First-principles data

| compound | space group | theory | mean distance from the Pb site to its 5 nearest neighbours [Å] |
|---|---|---|---|
| monoclinic GeMg2O4Pb | Cm | rev-vdW-DF2 | 2.529 |
| monoclinic O5PbW | Pc | PBE | 2.200 |